orthorhombic ordered PbZr0.6Ti0.4O3 (space group #35) / hybrid DFT (HSE06) / calculated minimum direct band gap: 4.00 eV / calculated E_gap with SO coupling: 3.11 eV / calculated lowest direct bandgap including spin-orbit interaction: 3.73 eV
Ba2FeN2 (space group C2/m) / hybrid DFT (HSE06) / calculated minimum direct band gap: 1.16 eV
triclinic C10H17Cl3CuN4O (space group #2) / hybrid DFT (HSE06) / calculated minimum direct band gap: 3.21 eV
Ca2SiO4 (space group P21/m) / hybrid DFT (HSE06) / calculated minimum direct band gap: 6.45 eV / calculated E_gap with SO coupling: 6.45 eV
Ba2AmB6O12 (space group R-3) / hybrid DFT (HSE06) / calculated minimum direct band gap: 1.45 eV
C26H34I2N6Ni (space group P-1) / hybrid DFT (HSE06) / calculated minimum direct band gap: 3.64 eV / calculated E_gap with SO coupling: 3.41 eV / calculated lowest direct bandgap including spin-orbit interaction: 3.49 eV
tetragonal Co1 Ga1 Mg1 O4 (space group #91) / hybrid DFT (HSE06) / calculated minimum direct band gap: 4.13 eV / calculated E_gap with SO coupling: 4.08 eV
tetragonal Ca1 Ge1 P2 (space group #122) / hybrid DFT (HSE06) / calculated minimum direct band gap: 2.33 eV / calculated E_gap with SO coupling: 1.51 eV
Ca7GeN6 (space group Pbcn) / hybrid DFT (HSE06) / calculated minimum direct band gap: 2.78 eV / calculated E_gap with SO coupling: 2.79 eV
hexagonal As3 Pr1 Zn3 (space group #194) / hybrid DFT (HSE06) (remark: 4f levels left out) / calculated minimum direct band gap: 1.17 eV
tetragonal Cd1 Cl6 Cr1 Rb2 (space group #139) / r²SCAN+U+rVV10 / calculated minimum direct band gap: 0.90 eV
rhombohedral As1 Si1 Te3 (space group #148) / GW (G0W0 from r²SCAN) / calculated minimum direct band gap: 1.17 eV / quasiparticle weight at the valence band maximum: 0.76 / Z_CBM: 0.77 / calculated E_gap with SO coupling: 0.94 eV / calculated lowest direct bandgap including spin-orbit interaction: 0.99 eV